{"formula": "Ir(SH)S", "sg": "R3m", "xc": "r²SCAN+rVV10 shifted to the HSE06 gap", "refractive index at 589 nm (across c)": 3.08, "refractive index at 589 nm (along c)": 2.79}
{"formula": "Tl₃OBr", "sg": "P6₃/mmc, #194", "xc": "r²SCAN+rVV10 shifted to the HSE06 gap", "refractive index at 589 nm (across c)": 3.19, "refractive index at 589 nm (along c)": 2.86}
{"formula": "Sc₄Ti₃O₁₂", "sg": "P1̄, #2", "xc": "r²SCAN shifted to the HSE06 gap", "refractive index at 589 nm (at 37° from b)": 2.21, "refractive index at 589 nm (at 24° from c)": 2.27, "refractive index at 589 nm (at 29° from a)": 2.29}
{"formula": "Y2SiO4(CO3)", "sg": "P-1", "xc": "r²SCAN shifted to the HSE06 gap", "refractive index at 589 nm (at 17° from c)": 1.73, "refractive index at 589 nm (at 33° from b)": 1.81, "refractive index at 589 nm (at 43° from a)": 1.82}
{"formula": "Ba₂Mn₂OSe₂F₂", "sg": "I4/mmm, #139", "xc": "r²SCAN shifted to the HSE06 gap", "refractive index at 589 nm (across c)": 2.25, "refractive index at 589 nm (along c)": 2.14}
{"formula": "Na₂WO₂F₄", "sg": "Pbcn, #60", "xc": "r²SCAN shifted to the HSE06 gap", "refractive index at 589 nm (along a)": 1.67, "refractive index at 589 nm (along b)": 1.62, "refractive index at 589 nm (along c)": 1.57}
{"formula": "Na₂CrHf₂S₆", "sg": "C2/m, #12", "xc": "r²SCAN shifted to the HSE06 gap", "refractive index at 589 nm (at 24° from a)": 2.52, "refractive index at 589 nm (at 40° from c)": 2.31, "refractive index at 589 nm (along b)": 2.56}
{"formula": "RbSrScCl₆", "sg": "P3̄1c, #163", "xc": "r²SCAN+rVV10 shifted to the HSE06 gap", "refractive index at 589 nm (across c)": 1.66, "refractive index at 589 nm (along c)": 1.64}
{"formula": "C11H10Br2N4", "sg": "C2/c", "xc": "r²SCAN+rVV10 shifted to the HSE06 gap", "refractive index at 589 nm (along b)": 1.68, "refractive index at 589 nm (at 20° from c)": 1.87, "refractive index at 589 nm (at 36° from a)": 2.08}
{"formula": "BiMnO4", "sg": "P2/c", "xc": "r²SCAN+U shifted to the HSE06 gap", "refractive index at 589 nm (perpendicular to the ab plane)": 2.68, "refractive index at 589 nm (along b)": 3.18, "refractive index at 589 nm (along a)": 3.07}
{"formula": "CaZnMn₃Si₅O₁₅", "sg": "P1̄, #2", "xc": "r²SCAN+U shifted to the HSE06 gap", "refractive index at 589 nm (at 37° from a)": 1.71, "refractive index at 589 nm (at 20° from c)": 1.71, "refractive index at 589 nm (at 54° from b)": 1.72}
{"formula": "NaTlS₂", "sg": "R3̄m, #166", "xc": "r²SCAN shifted to the HSE06 gap", "refractive index at 589 nm (across c)": 3.08, "refractive index at 589 nm (along c)": 2.89}
{"formula": "NpCm2O6", "sg": "P-3m1", "xc": "r²SCAN shifted to the HSE06 gap", "refractive index at 589 nm (across c)": 2.75, "refractive index at 589 nm (along c)": 2.45}
{"formula": "SrY₂O₄", "sg": "Pnma, #62", "xc": "r²SCAN shifted to the HSE06 gap", "refractive index at 589 nm (along a)": 1.92, "refractive index at 589 nm (along b)": 1.95, "refractive index at 589 nm (along c)": 1.94}
{"formula": "Lu(OH)₂Cl", "sg": "Pnma, #62", "xc": "r²SCAN+rVV10 shifted to the HSE06 gap", "refractive index at 589 nm (along a)": 1.87, "refractive index at 589 nm (along b)": 1.87, "refractive index at 589 nm (along c)": 1.82}
{"formula": "NaLiBrCl", "sg": "P6₃mc, #186", "xc": "r²SCAN+rVV10 shifted to the HSE06 gap", "refractive index at 589 nm (across c)": 1.65, "refractive index at 589 nm (along c)": 1.64}